[r²SCAN+rVV10] porous OSG (SiCOH) with CH3/Si = 2/3 (Si27C18O45H54 cell), one CH4 molecule, saddle-point configuration at the limiting constriction of one cell, centered 2.66 Å from the nearest atom of the unperturbed glass matrix, minimum contact distance 2.25 Å (H to H) (remark: the glass is a bond-switching model; one of the path's saddles is unconfirmed, so the barrier may be too low): net charge of the molecule from Bader analysis = -0.01 e, max. bond length (molecule) = 1.092 Å, maximum displacement magnitude among the glass matrix atoms = 0.17 Å, glass strain energy = 0.01 eV
[r²SCAN+rVV10] densified amorphous SiO2 network, one N2 molecule, at the transition state in the bottleneck of one simulation cell, within a ring of 9 Si and 9 O, centered 2.12 Å from the nearest atom of the unperturbed glass, shortest contact N···O 2.42 Å (remark: the glass is a bond-switching model): net charge of the molecule from Bader analysis = -0.05 e, intramolecular bond length = 1.111 Å, maximum displacement magnitude among the glass matrix atoms = 0.38 Å, glass strain energy = 0.72 eV
[r²SCAN+rVV10] B- and P-doped silica glass with B:P:Si = 3:2:14 (simulated as Si28B6P4O75), one triplet O2 molecule, at one cell's bottleneck, in a ring of 4 Si, 1 B, 2 P and 7 O atoms, centred 1.82 Å from the nearest atom of the undisturbed glass, closest contact O to O 2.43 Å, at the transition state (remark: the glass is a bond-switching model; the search can miss sites where the gas takes an electron or reacts): net charge of the molecule from Bader analysis = -0.06 e, ratio of the molecule's spin magnetic moment to its gas-phase value = 0.97, intramolecular bond length = 1.227 Å, maximum displacement magnitude among the glass matrix atoms = 0.67 Å, glass strain energy = 0.60 eV
[r²SCAN+rVV10] a-SiOCN containing 11 at.% H (Si40O40N18C10H14 cell), one HF molecule, at one cell's bottleneck, in a ring of 12 Si, 1 C, 5 N and 6 O atoms, centred 2.33 Å from the nearest atom of the undisturbed glass, closest contact H to H 1.78 Å, at the transition state (remark: the glass is a bond-switching model; for the intact gas, which may also react with the glass; one of the path's saddles is unconfirmed, so the barrier may be too low): net charge of the molecule from Bader analysis = -0.04 e, intramolecular bond length = 0.937 Å, maximum displacement magnitude among the glass matrix atoms = 0.22 Å, glass strain energy = 0.06 eV
[r²SCAN+rVV10] Si32C16O48H32 supercell representing OSG (SiCOH) with one CH2 bridge per three oxygen bridges, one CO molecule, at one cell's bottleneck, in a ring of 12 Si, 3 C and 9 O atoms, centred 1.73 Å from the nearest atom of the undisturbed glass, closest contact C to H 2.29 Å, at the transition state (remark: the glass is a bond-switching model): net charge of the molecule from Bader analysis = -0.01 e, intramolecular bond length = 1.137 Å, maximum displacement magnitude among the glass matrix atoms = 0.70 Å, glass strain energy = 0.16 eV
[r²SCAN+rVV10] P2O5-SiO2 glass with an atomic ratio Si:P of 8:1 (model composition Si32P4O74), one CO molecule, static geometry at the minimum-energy site of one simulation cell, centre 2.93 Å from the closest atom of the guest-free glass, closest contact C···O = 2.82 Å (remark: the glass is a bond-switching model): net charge of the molecule from Bader analysis = -0.01 e, intramolecular bond length = 1.136 Å, maximum displacement magnitude among the glass matrix atoms = 0.40 Å, glass strain energy = 0.03 eV
[r²SCAN+rVV10] fluorosilicate glass (SiOF) with 7% F (modelled as Si36F8O68), one HCl molecule, at one cell's bottleneck, in a ring of 7 Si and 7 O atoms, centred 2.02 Å from the nearest atom of the undisturbed glass, closest contact H to O 1.80 Å, at the transition state (remark: the glass is a bond-switching model): net charge of the molecule from Bader analysis = -0.01 e, intramolecular bond length = 1.291 Å, maximum displacement magnitude among the glass matrix atoms = 0.78 Å, glass strain energy = 0.56 eV